Computed values

[LDA] Ag₂Al₃Cu₃Ni₂ (Cm, No. 8), at p = 3 GPa: density of electronic states g(E) within roughly 0.2 eV on either side of the Fermi level = 0.381 states/eV per atom
[PET-OMat-S (machine-learned potential)] CrHfPt₆ (P4/mmm, No. 123): bulk modulus = 217 GPa
[HSE] CrO₂Sr (P4/mmm, No. 123), (100) in-plane biaxial strain of +2%: maximum site-projected spin moment = 3.446 μ_B, strain-induced change in total energy = 7.598 meV/atom, average in-plane stress (tensile positive) = 4.444 GPa
[SevenNet-0 (machine-learned potential)] GeRb₂Se₄Zn (P4/nbm, No. 125): ΔH_f = -0.83 eV atom⁻¹
[BLYP] CdSn₅Te₆ (C2/m, No. 12), (001) in-plane biaxial strain of +1%: computed band gap = 0.00 eV
[r²SCAN] defect chalcopyrite HgGa2Se4 (I-4), +1% uniaxial strain along [001]: harmonic average of the effective mass of holes over crystal directions = 0.294 m₀, strain-induced change in total energy = 0.241 meV/atom, uniaxial stress σ (positive in tension) = 0.296 GPa
[HSE] gamma-trilithium phosphate, (010) in-plane biaxial strain of +2%: computed band gap = 7.69 eV [experiment: unstrained Li3PO4 (γ, Pnma): band gap 8.0 eV (single crystal)]
[GGA-PBEsol] HgS₂Te₃Zn₄ (Cm, No. 8): conduction-band effective mass = 0.08 m₀
[mBJ] ordered In₁.₅Al₀.₅O₃ (R3, No. 146), at p = 9 GPa (remark: doubtful): harmonic average of the effective mass of holes over crystal directions = 2.715 m₀
[vdW-DF-cx] Nb2Ir5Mn (Amm2) (remark: doubtful: it includes the strain energy of another functional's geometry): ΔH_f = -0.53 eV atom⁻¹
[GGA-PBEsol] La₂MnNi₃Si₄ (P-4m2, No. 115), lattice parameters set to La₂Ni₃MnGe₄ values: net magnetization = 0.24 Bohr magnetons per atom
[GGA-PBEsol] ordered Ga₀.₅Al₀.₅As (R3m, No. 160): computed band gap = 0.93 eV
[r²SCAN] AlCu₇ (P-6m2, No. 187): ρ = 8.313 g/cm³, ⟨d_NN⟩ = 2.547 Å, lattice parameter along the a axis = 5.112 Å, c-axis length = 4.164 Å, average Al-site bond length (12 nearest neighbors) = 2.557 Å
[r²SCAN+rVV10] C₁₆H₁₂Se₂ (P2₁/c, No. 14) (remark: doubtful: the result may have an error that comes from the set-up or the analysis): conduction-band effective mass = 6.81 m₀
[SOGGA11] Cu₂GeO₃ (Cm, No. 8) (remark: doubtful: it includes the strain energy of another functional's geometry): ΔH_f = -0.46 eV atom⁻¹
[HSE] Pb₃SSeSnTe₂ (Pm, No. 6), Pm site ordering, fraction of unlike pairs = 20%: ΔH_f = -0.45 eV atom⁻¹